[DFT (PBEsol)] Cu₂RuBa₃O₉ (space group P3̄m1), neutral O vacancy (next to 2 Cu), 30-atom host supercell: density of states within about 0.4 eV of the Fermi level = 0.495 states/eV per atom, spin polarisation near the Fermi level = 33.27 %, net spin moment of the cell = 3.072 μB, largest spin moment on one atom = 0.777 μB
[MS-B86bl] Sn2GeSi2 (space group C2/m) (remark: doubtful): density of states within about 0.4 eV of the Fermi level = 0.145 states/eV per atom
[r2SCAN meta-GGA] Mo₁₁W (space group Immm), neutral Mo vacancy (site 5 of 5), 24-atom host supercell: density of states within about 0.4 eV of the Fermi level = 0.638 states/eV per atom
[HSEsol] TaZrHf₂S₈ (space group C2/m), neutral Zr on the Hf site, 36-atom host supercell: density of states within about 0.4 eV of the Fermi level = 0.271 states/eV per atom